First-principles data

TM predicts that InAlPSb (space group Pm) has an enthalpy of formation of -0.1 eV atom⁻¹.